Calculated properties

Formula & Space group & Case & Functional & Remark & Result \\
\hline
orthorhombic magnesium indium aluminum oxide (MgInAlO$_{4}$) & No. 74 & +1% axial strain in the [001] direction & HSE06@PBE & - & calculated band gap 4.29 eV \\
trigonal Ta$_{2}$HfC$_{2}$Si & No. 156 & - & r2SCAN & doubtful: it includes the strain energy of another functional's geometry & formation energy -0.65 eV/atom \\
trigonal ordered In$_{0.25}$Ga$_{0.75}$Se$_{0.75}$S$_{0.25}$ & No. 156 & -1% (0001) biaxial strain & optB88-vdW & - & hole mass (harmonic mean over directions) 0.243 m_e \\
orthorhombic molybdenum tungsten oxide (MoW$_{2}$O$_{9}$) & No. 65 & uniaxial strain ∥ [001]: +3%, transverse dimensions constant & r2SCAN+rVV10 & - & energy relative to the unstrained cell 22.50 meV/atom; uniaxial stress, positive in tension 15.38 GPa \\
tetragonal ordered PbS$_{0.2}$Se$_{0.8}$ & No. 139 & - & GFN1-xTB (tight binding) & without LO-TO splitting & highest zone-center phonon frequency 248 cm-1 \\
CdHgS2 & P3m1 & - & HSE06 & - & calculated smallest direct gap 1.230 eV \\
K2PbZnBr6 & P4/mmm & at 1.5 GPa & PBE & - & lattice constant a 5.656 Å; lattice constant c 10.76 Å; density 4.005 g/cm³; mean distance to the nearest neighbour 2.862 Å; mean distance from the K site to its 12 nearest neighbours 3.945 Å \\
rhombohedral strontium hafnium oxide (SrHfO$_{3}$) & No. 160 & under an applied pressure of 10 GPa & PBEsol & doubtful & mean distance to the nearest neighbour 2.181 Å; shortest distance from Sr to its first shell of neighbours 2.841 Å; longest distance from Sr to its first shell of neighbours 2.866 Å \\
trigonal Ge$_{4}$SiC$_{3}$ & No. 156 & - & rev-vdW-DF2 & - & lattice constant a 3.251 Å; lattice constant c 13.00 Å; density 4.949 g/cm³; mean distance to the nearest neighbour 1.990 Å \\
NaVS2 & P-3m1 & - & PBE & - & density 3.124 g/cm³; mean distance to the nearest neighbour 2.561 Å; lattice constant a 3.564 Å; lattice constant c 6.672 Å; mean distance from the Na site to its 6 nearest neighbours 2.858 Å \\
monoclinic platinum nickel silicide (PtNiSi$_{2}$) & No. 6 & +4.5% shear, axes [100] and [010] & r2SCAN & - & density of states within about 0.4 eV of the Fermi level 0.280 states/eV per atom; energy relative to the unstrained cell 7.970 meV/atom; shear stress 4.113 GPa \\
trigonal ordered Hg$_{0.25}$Zn$_{0.75}$Se & No. 156 & at the lattice parameters of HgZn$_{3}$S$_{4}$ & r2SCAN & - & mean distance to the nearest neighbour 2.360 Å; mean distance from the Se site to its 4 nearest neighbours 2.397 Å \\
monoclinic Ga$_{7}$BN$_{8}$ & No. 6 & - & GFN1-xTB (tight binding) & - & volume 11.8 Å³/atom \\
InGaAlP3 & Imm2 & on the lattice of InGaAlAs3 & LDA & - & hole mass (harmonic mean over directions) 0.159 m_e \\
hexagonal potassium barium ruthenium oxide (KBa$_{3}$Ru$_{2}$O$_{9}$) & No. 194 & - & PBE & without LO-TO splitting & highest zone-center phonon frequency 748 cm-1 \\
monoclinic Hf$_{2}$S$_{3}$O & No. 4 & -1.2% (001) biaxial strain & PET-MAD-S 1.6 (machine-learned potential) & - & energy relative to the unstrained cell 3.215 meV/atom; mean in-plane stress, positive in tension -2.342 GPa \\